DFT results

crystal	symmetry	system	method	remark	result
ZnAc2O4	I4/mmm, No. 139	-	N12	-	volume 14.6 Å³/atom
MgCdS2	R3m, No. 160	-	r²SCAN	-	volume 24.0 Å³/atom
CsCo2P2	I4/mmm	+1.6% uniaxial strain along [001], other dimensions held	HSE06	-	lowest optical phonon at the zone centre (negative if imaginary) 68.12 cm⁻¹
BaPtZnIn	R3m, No. 160	under uniaxial strain of +1.5% in the [0001] direction, other dimensions fixed	r²SCAN	-	lowest optical phonon at the zone centre (negative if imaginary) 57.62 cm⁻¹
Ba2TeBr2	R-3m, No. 166	-	HSE06+D3(BJ)	-	volume 39.9 Å³/atom
Li2CdI4	P-42m, No. 111	ε_biax = +2.4% in the (001) plane, all other strains zero	r²SCAN	-	mean distance to the nearest neighbour 2.815 Å; shortest distance from I to its first shell of neighbours 2.813 Å; longest distance from I to its first shell of neighbours 2.830 Å
Sn3Ge2S10	P-3m1, No. 164	-	r2SCAN+rVV10	-	formation energy -0.48 eV/atom
1T-TaSe2	-	-2% strain applied along the [1-100] axis	LDA	-	density of states within about 0.2 eV of the Fermi level 0.461 states/eV per atom; mean Fermi velocity 6.115 10⁵ m/s; energy relative to the unstrained cell 3.983 meV/atom; uniaxial stress, positive in tension -3.084 GPa
BaCuSn	P-6m2, No. 187	constrained to the BaAuSn lattice	PBEsol	doubtful: it relaxed to a cell whose proportions differ from the given one's by over 8%	resistivity times mean free path, ρλ (in the basal plane) 37.34 10⁻¹⁶ Ω m²; resistivity times mean free path, ρλ (along c) 14.84 10⁻¹⁶ Ω m²
Ta3S2	I4/mmm	-	HSE06	-	calculated band gap 0.00 eV
Zn4Se2STe	I-42m, No. 121	-	PBEsol	-	elastic constant C33 87.31 GPa; elastic constant C44 39.85 GPa; highest zone-centre vibration of the computed cell 296.2 cm⁻¹; energy of mixing from Zn4Se3Te and Zn4S3Te in the I-42m structure -2.644 meV/atom; Poisson's ratio (Hill average) 0.304; longitudinal speed of sound in a polycrystal 4.397 km/s
MgCuAl	Imma, No. 74	-	r²SCAN	-	formation energy -0.21 eV/atom